Calculated properties

1. rhombohedral Sn5SSe3Te [R3m]: DFT (r2SCAN) formation energy -0.38 eV/atom
2. cubic NiAl (nickel monoaluminide) [P213]: hybrid DFT (HSE06) theoretical VBM–CBM gap 0.00 eV [experiment: NiAl (CsCl structure, Pm-3m): band gap = 0 eV (metallic, no gap)]
3. monoclinic Ba2LaNbO6 [C2/m], +1% uniaxial strain along [010]: PET-MAD-S 1.6+D3(BJ) (machine-learned potential) E_strain 0.669 meV/atom, applied uniaxial stress (σ > 0 for tension) 1.344 GPa
4. orthorhombic V6Ga2C [Immm]: hybrid DFT (HSE06) formation energy -0.40 eV/atom